Computed values

PBE0-D3(BJ)//ωB97X-D3(BJ) predicts that TeOBr⁻ formation by electron attachment to gas-phase TeOBr2 with loss of a neutral bromine atom (remark: not checked against measurements; a ground state's spin is unsure) has a thermochemical threshold energy at 0 K of -0.07 eV. r2SCAN ΔSCF on r2SCAN+rVV10 geometries gives a surface Rh atom (bonded to 9 Rh, and to 2 C and Ru of the adsorbate; 0.3 Å above the adsorbate-free surface's top heavy atom) beside intact adsorbed Ru(EtCp)2 on clean Rh(111) (coverage 1.01 per nm²) (remark: its lab check passed, but had no case like this; partly dissociated, with a bond stretched by over 18%) a core-level Rh 3d5/2 binding energy (from the Fermi level, calibrated to one measured line) of 307.07 eV, a core-level Rh 3d5/2 binding-energy shift (relative to the substrate's own line) of -0.15 eV, an initial-state part of the Rh 3d5/2 shift (relative to the substrate's own line) of -0.31 eV and a final-state (screening) part of the Rh 3d5/2 shift (relative to the substrate's own line) of 0.16 eV. rev-vdW-DF2 gives the reaction SiBrI* → SiBr* + I* on Si-terminated NbSi2(10-12) (remark: the saddle has no imaginary mode on a rigid slab; the surface itself rearranges) a Si-I distance in the transition state (breaking bond) of 3.05 Å, a net Bader charge on the adsorbate in the transition state of -0.42 e and a zero-point correction to the forward barrier of 0.00 eV. HSE06 gives cobalt replacing hafnium in ordered Hf0.5Zr0.5O2 [Pc] (net spin 2 μB at charge +1 and 3 μB at charge 0, in a metastable form at charge 0) (remark: the same atoms are lower as another defect) a mass-weighted displacement ΔQ between the charge states (+1/0) of 3.46 amu^½ Å and a largest displacement of an atom between the charge states (+1/0) of 0.32 Å. r2SCAN+rVV10 gives Hf0.5Zr0.5O2 (Pca2₁) doped with Ge at 6.25% of the cation sublattice ((111) film at +1% biaxial strain, one quasi-random Hf15Zr15Ge2O64 cell, single domain, axis 1 the long one and 3 along the polarization as counted from fluorite) (remark: not checked against measurements) an elastic constant C11 of 275 GPa, an elastic constant C22 of 376 GPa, an elastic constant C33 of 380 GPa, an elastic constant C23 of 128 GPa, an elastic constant C13 of 77 GPa and an elastic constant C12 of 105 GPa. ωB97X-D3(BJ) gives the homogeneous gas reaction in which WO2Cl2 and Al(CH3)3 swap ligands to yield WO2(CH3)Cl and Al(CH3)2Cl a reaction entropy at 298 K and 1 bar of 10.4 J/(mol K) and a zero-point contribution to the reaction enthalpy of 2.3 kJ/mol. binary-encounter-Bethe (BEB) theory on Hartree-Fock orbitals with an ωB97M-V threshold predicts that gaseous SiH3(hfac) (name: (hexafluoroacetylacetonato)silane) (remark: not checked against measurements) has a total electron-impact ionization cross section at 12 eV of 0.162 Å², a total electron-impact ionization cross section at 15 eV of 0.795 Å², a total electron-impact ionization cross section at 20 eV of 2.80 Å², a total electron-impact ionization cross section at 30 eV of 8.30 Å², a total electron-impact ionization cross section at 50 eV of 14.6 Å² and a total electron-impact ionization cross section at 70 eV of 17.2 Å². ωB97M-V//ωB97X-D3(BJ) gives the electron-induced heterolytic cleavage TaF3(NH2) → TaF2(NH2)⁺ + F⁻ in the gas phase (remark: not checked against measurements) a thermochemical threshold energy at 0 K of 9.59 eV. r2SCAN-D4//ωB97X-D3(BJ) predicts that the oxidative addition reaction PtCl2(CO) + SiH4 → PtH(SiH3)Cl2(CO) in the gas phase (remark: the same calculation in ωB97M-V missed its lab check on activation energies; part of the path wasn't followed, so the barrier may be higher) has a transition-state enthalpy at 298 K (relative to the separated reactants, singlet path, step 2 of 2) of -88.5 kJ/mol. PBEsol predicts that Sr-Ti co-doped wurtzite GaN with 12.5% Sr and 12.5% Ti on the cation sites (stress-free, one quasi-random Ga36Sr6Ti6N48 cell) (remark: not checked against measurements) has a lattice constant a of 3.297 Å and a lattice constant c of 5.276 Å. ωB97M-V//ωB97X-D3(BJ) predicts that gaseous TaCl2(NH2)⁻ (doublet, anion of: amidodichlorotantalum) (remark: a ground state's spin is unsure) has an electronic energy of the quartet relative to the doublet of 0.12 eV. HSE06 on r2SCAN geometries predicts that a Zn atom (neighbours O at 1.90, 1.95, 2.07 and 2.11 Å; H at 1.77 Å; nearest metal Ga at 2.91 Å; 1.77 Å from the defect) at interstitial H (charge 0; as H on metal; nearest metals Zn at 1.8 Å, In at 2.4 Å, Zn at 2.6 Å, In at 2.7 Å and Zn at 2.8 Å) in amorphous InGaZnO4 of low density (5.24 g/cm³) (remark: a learned potential made the glass; the structure isn't a minimum in HSE06; this form is never the stable one in HSE06) has a net s spin on the atom (in its PAW sphere) of -0.017 electrons, a net p spin on the atom (in its PAW sphere) of -0.002 electrons and a net d spin on the atom (in its PAW sphere) of 0.078 electrons. harmonic transition-state theory on optB88-vdW//rev-vdW-DF2 gives HCO* → CH* + O* on Mo(110) with 10.7 × 10¹⁴ O atoms/cm² present beforehand (1.12 nm² cell) (remark: the same calculation in rev-vdW-DF2 missed its lab check on clean surfaces' barriers; the layer has a lower arrangement that the search missed; the barrier may be far too high, as the path may not begin at the reactant's lowest pose) a log10 of the forward rate constant in s⁻¹ (200 °C) of -0.4, a log10 of the forward rate constant in s⁻¹ (300 °C) of 1.9, a log10 of the forward rate constant in s⁻¹ (400 °C) of 3.5 and a log10 of the backward rate constant in s⁻¹ (300 °C, per site at unit coverages) of -9.8. HSE06 predicts that the (-101) interface between twin-related β-Ga2O3 domains (remark: not checked against measurements) has a work of separation of 1.50 J/m². rev-vdW-DF2 gives solid Ni(C6H14PSe2)2 (C6H14PSe2 has SMILES CC(C)P(=[Se])([Se-])C(C)C) (molecular crystal, space group P21/c, 2 formula units per primitive cell) (remark: this method missed its lab check on differences between like compounds; melting and decomposition are ignored; this method overstates metal-organics' vapor pressures, on average over tenfold; a very soft mode may overstate the entropy and pressure; this functional's sublimation energies depend on the pseudopotentials) a log10 of the vapor pressure in Pa (25 °C) of -10.1, a log10 of the vapor pressure in Pa (200 °C) of 0.7, a log10 of the vapor pressure in Pa (250 °C) of 2.4, a log10 of the vapor pressure in Pa (300 °C) of 3.8 and a sublimation temperature at a vapor pressure of 1 Torr of 514 K. PBEsol gives 4-atom In cluster on the unpassivated (001) surface of β-Mo2N-type tetragonal W2N (unreacted with the surface) (remark: the same calculation in r2SCAN+rVV10 missed its lab check; the surface is metastable, as it has a lower form) an energy of the heaped or upright form less the flat-lying form of 0.80 eV. r2SCAN ΔSCF on r2SCAN+rVV10 geometries predicts that a Cl atom (in Cl3Hf; bonded to Hf) of the adsorbed product of the step O-H* + HfCl4 → O-HfCl3* + HCl on hydroxylated monoclinic HfO2(-111) surface (2.3 terminal OH/nm², 2.3 bridging OH/nm²) (coverage 0.76 per nm²) (remark: its lab check passed, but had no case like this; the product may have lower forms) has a core-level Cl 2p3/2 binding energy (from the vacuum level of the adsorbate-free surface, calibrated to one measured line) of 203.79 eV. r²SCAN gives a lithium–hydrogen defect pair (Li_Al–H_i) in w-aluminium nitride (charge 0, Cs but nearly C3v symmetry, local vibrational mode: the only one, mainly a stretch of N-H) a harmonic wavenumber of 3533 cm-1, a harmonic wavenumber (D in place of the defect's H) of 2571 cm-1 and a harmonic wavenumber (¹⁵N in place of ¹⁴N at an N 1.01 Å from the defect's H) of 3526 cm-1. CCSD(T)//ωB97X-D3(BJ) gives the gas-phase dissociative ionization e⁻ + YMe2(OH) → YMe(OH)⁺ + CH3 + 2 e⁻ (remark: not checked against measurements) a thermochemical threshold energy at 0 K of 8.51 eV. ωB97X-D3(BJ) predicts that gaseous Co(O)H (name: hydridooxocobalt) has a Hirshfeld charge on the Co atom of 0.49 e, a Hirshfeld charge on the O atom of -0.31 e, a Hirshfeld charge on the H atom of -0.18 e, a Hirshfeld spin population on the Co atom of 3.00, a Hirshfeld spin population on the O atom of 1.01 and a Hirshfeld spin population on the H atom of -0.01. rev-vdW-DF2 predicts that the reaction CH3NH2* → CH3NH* + H* on Si-terminated PtSi(011) (axes b < a < c) has a N-H distance in the transition state (breaking bond) of 1.49 Å, a magnitude of the transition state's imaginary frequency (rigid slab) of 1341 cm-1, a net Bader charge on the adsorbate in the transition state of -0.48 e and a zero-point correction to the forward barrier of -0.21 eV. r2SCAN ΔSCF gives As on N's site next to As on N's site in wurtzite GaN [P63mc] (charge +2, atom: Ga with 2 N at 1.85 Å, 2 As at 2.33 Å and 1 Ga at 2.70 Å, 2.3 Å from the defect) (remark: such values missed their lab check, which had only other elements) a core-level Ga 2p binding-energy shift (relative to the perfect crystal) of 1.27 eV, an initial-state part of the Ga 2p shift (relative to the perfect crystal) of 1.87 eV and a final-state (screening) part of the Ga 2p shift (relative to the perfect crystal) of -0.60 eV. r2SCAN on HSE06 geometries predicts that a carbon–copper defect pair (C_Si–Cu_i) in α-quartz silicon(IV) oxide (charge +2, spin 1/2, about C1 symmetry, nucleus: Cu with 3 O at 1.80 to 2.14 Å and 1 Si at 2.61 Å, part of the defect and with the most spin) (remark: transition-metal guests' couplings missed their lab check; much of the isotropic part may be the PAW potential's error; the orbital term is left out, and may be large) has an isotropic ⁶³Cu hyperfine coupling a of 612 MHz. transition-state theory on rev-vdW-DF2//r2SCAN+rVV10 gives the reaction Mo(CO)6 → Mo(CO)5* + CO at a full inhibitor layer of butanoic acid (bound by nPrCOOH + OH* → C4H7O2* + H2O; 4.5 per nm²) on amorphous Al2O3 with 7.2 OH per nm² (1.11 nm² cell, gas at 10 Pa) (remark: not checked against measurements; a surface atom is drawn up, over an unknown barrier; from a constrained structure, not a true saddle; one patch of a glass that a learned potential made; the slab has a lower form; with estimated vibrations) a log10 of the rate constant of the reaction from the adsorbed state in s⁻¹ (250 °C) of -38.1. HSE06 on r2SCAN geometries gives an O atom (bonded to 3 In; to 3 In and 1 Zn without the defect; 2.50 Å from the defect) at interstitial H (charge +1; as a hydroxyl; nearest metals Zn at 2.4 Å, Zn at 2.4 Å, In at 2.7 Å, In at 2.8 Å and In at 2.8 Å) in amorphous In-Ga-Zn oxide (In:Ga:Zn = 2:1:3) (remark: such values missed their lab check; a learned potential made the glass) a quadrupole coupling C_Q of ¹⁷O of 2.89 MHz. HISS predicts that an O vacancy near the interface of amorphous SiO2 on amorphous InGaZnO4 (1.3 Å into the amorphous InGaZnO4 from interface 1, total charge 0, reaction: the O vacancy + H2 → 2 H on its cations) (remark: one path at one site in one model; not checked against measurements) has an energy of the initial state relative to the neutral site alone and H2 in the gas of 0.74 eV, an energy of the transition state relative to the neutral site alone and H2 in the gas of 1.56 eV and an energy of the final state relative to the neutral site alone and H2 in the gas of 0.37 eV. r2SCAN+rVV10 gives a C atom (in C2H6N; bonded to 3 H and N; one of 2 alike) of the adsorbed product of the step Ti(NMe2)4 → Ti(NMe2)3* + NMe2* on bare Ru(0001) (coverage 0.99 per nm²) (remark: the product may have lower forms) a bond length C-H of 1.10 Å, a bond length C-N of 1.46 Å and a height above the adsorbate-free surface's top heavy atom of 2.7 Å. TASK gives an O vacancy near the Al2O3-on-Si(001) interface after F addition to the defect (0.2 Å into the amorphous Al2O3 from interface 1, the upper (001) face of Si against Al2O3) (remark: one site in one model; one charge is only metastable; the same calculation in HSE06 missed its lab check) a transition level above valence band of Si (+1/0) of 1.09 eV. transition-state theory on rev-vdW-DF2//r2SCAN+rVV10 gives the reaction SiH3CH3(g) → SiH2CH3* + H* (dissociative adsorption) at the two atoms of one dimer (bare Si and bare Si) on otherwise Cl-covered Si(001)-2×1 (2.36 nm² cell) (remark: r2SCAN+rVV10 missed its lab check on barriers) a log10 of the rate of crossing the barrier in s⁻¹ (from the gas at 1 Torr, per free site, 400 °C) of 4.1, a log10 of the rate of crossing the barrier in s⁻¹ (from the gas at 1 Torr, per free site, 600 °C) of 3.6, a log10 of the rate of crossing the barrier in s⁻¹ (from the gas at 1 Torr, per free site, 800 °C) of 3.4, a log10 of the rate of crossing the barrier in s⁻¹ (from the gas at 1 Torr, per free site, 1000 °C) of 3.2, a log10 of the rate constant of crossing the barrier in s⁻¹ (from the adsorbed state, 400 °C) of 10.2 and a log10 of the rate constant of crossing the barrier in s⁻¹ (from the adsorbed state, 600 °C) of 10.7. r²SCAN predicts that Zn-Si co-doped wurtzite AlN with 25% Zn and 25% Si on the cation sites (stress-free, one quasi-random Al24Zn12Si12N48 cell, single domain) (remark: not checked against measurements) has a piezoelectric constant e33 of 1.04 C/m², a piezoelectric constant e31 of -0.44 C/m², a piezoelectric constant e15 of -0.28 C/m² and a piezoelectric constant e31,f of a clamped film of -0.71 C/m². r2SCAN-D4/SMD//B3LYP-D4 predicts that the aqueous cleavage of the Ge-F bond of [GeF5-F]²⁻ by OH⁻ (3 further explicit waters, etchant at 1 mol/L, dissociative path) (remark: this method missed its lab check; no saddle was found, so a constrained structure stands in for it; continuum solvation is poor at so high a charge) has a Gibbs energy of the first transition state relative to the separated reactants (Ge-F breaks, 25 °C) of 133.3 kJ/mol and a Gibbs energy of the second transition state relative to the separated reactants (Ge-O forms and H transfer, 25 °C) of 137.2 kJ/mol. PBE0-D3(BJ) predicts that gaseous AlEt3(SMe2) has a dipole moment of 3.90 D, a HOMO energy of -6.36 eV, a computed HOMO-LUMO gap of 5.96 eV, a zero-point energy of 712.4 kJ/mol, a standard entropy at 298 K of 553 J/(mol K) and a harmonic wavenumber of the strongest infrared band of 3068 cm-1.